DFT results

DFT (r2SCAN) gives Y5Ir2In4 intermetallic in Pbam a zz component of the Ir electric-field-gradient tensor in its principal axis system of 29.9 ×10²¹ V/m², an asymmetry parameter of the electric field gradient at Ir of 0.88, an Ir quadrupolar coupling magnitude of 590 MHz and a highest Ir NQR frequency of 331 MHz.

r2SCAN+rVV10 with HSE06 band edges predicts that a Pt2B(0001) [P63/mmc]/PbSe(111) [Fm-3m] Schottky contact (remark: this method failed a lab check: a barrier's change between two metals on one substrate) has an n-type SBH of 0.12 eV and a p-type SBH of 0.03 eV.

DFT (r2SCAN) predicts that Sc3RuPt2 intermetallic in P4/mmm has a zz component of the Pt electric-field-gradient tensor in its principal axis system of -13.3 ×10²¹ V/m² and an asymmetry parameter of the electric field gradient at Pt of 0.00.

r2SCAN with HSE06 band edges gives C on O's site in ZnSeO3 in Pnma (site 8d at 0.19 0.08 0.37, in the growth that favours it most) (remark: further charges may be stable) a formation energy E_f of the defect with charge +4 for a Fermi level at the top of the valence band of -0.31 eV and a formation energy E_f of the defect with charge +3 for a Fermi level at the top of the valence band of 1.37 eV.

r2SCAN with HSE06 band edges predicts that a titanium-for-tantalum substitution in Ta2O9Te2 in P21/c (site 4e, (x, y, z) = (0.37, 0.0, 0.6), μ limit with the lowest defect E_form) has a formation energy E_f of the defect with charge +2 for a Fermi level at the top of the valence band of -0.13 eV.

DFT (r2SCAN) gives Ga2PtIrNi2Ti2 in Pm a magnetic moment of 0.0 μB per atom.

HSE06+SOC predicts that positive charge carriers (holes) in lead oxide (PbO2) in C2/m has a thermopower at 300 K for a doping level of 1e+18 cm⁻³ of 706 μV/K, a thermopower at 300 K for a doping level of 1e+19 cm⁻³ of 508 μV/K, a thermopower at 300 K for a doping level of 1e+20 cm⁻³ of 312 μV/K and a thermopower at 300 K for a doping level of 1e+21 cm⁻³ of 143 μV/K.

DFT (r2SCAN) predicts that MgBa3Si2O8 in P-3 (absolute temperature 300 K) has a heat-capacity-weighted phonon–phonon linewidth in per cent of frequency of 5.7.